Computed values

NiAg2Al5 (R3m) by PBEsol → softest optical mode frequency at q = 0 (negative if unstable) 43.29 cm⁻¹
Fe2PdNi6 (C2/m) by EAM (force field) → softest optical mode frequency at q = 0 (negative if unstable) 97.56 cm⁻¹